DFT results

- MgBeCd2Te4 (Cm): HSE06 calculated minimum direct band gap 2.219 eV
- BaTiO<sub>3</sub> (barium titanium oxide) (#12): HSE06 calculated minimum direct band gap 5.495 eV; vs experimental value: BaTiO3 (P4mm): smallest direct gap = 3.05 eV (298 K, optical absorption)